{"formula": "wurtzite GaN", "sg": "P63mc", "case": "Mn on Ga's site, charge +2, spin 1, about C3v symmetry, nucleus: Ga with 4 N at 1.92 to 2.05 Å, 3.21 Å from the atom with the most spin, mean of 9 alike", "xc": "hybrid DFT (HSE06)", "CQ(⁶⁹Ga) [MHz]": 30.7, "EFG asymmetry parameter η": 0.08, "site spin magnetisation (Voronoi-cell integration) [electrons]": 0.008, "local s-channel spin population (PAW-sphere projection) [electrons]": 0.003, "atomic p spin population ρp (PAW sphere) [electrons]": 0.006}
{"formula": "monoclinic InGaZnO₄ (indium gallium zinc oxide)", "sg": "P2/m", "case": "Oᵢ-Mg_Zn complex, Ga and Zn ordered in rows, charge +1, spin 1/2, about Cs symmetry, nucleus: Ga with 5 O at 1.87 to 2.14 Å, 4.49 Å from the atom with the most spin, mean of 2 alike", "xc": "r2SCAN on HSE06 geometries", "CQ(⁶⁹Ga) [MHz]": -9.30, "site spin magnetisation (Voronoi-cell integration) [electrons]": 0.000}
{"formula": "monoclinic gallia", "case": "Mn_Ga defect, charge +1, spin 3/2, on the Ga site with 6 O at a mean 2.00 Å, about Cs symmetry, nucleus: Ga with 4 O at 1.82 to 1.89 Å, 3.31 Å from the atom with the most spin", "xc": "r2SCAN on HSE06 geometries", "CQ(⁶⁹Ga) [MHz]": 16.6, "site spin magnetisation (Voronoi-cell integration) [electrons]": 0.003}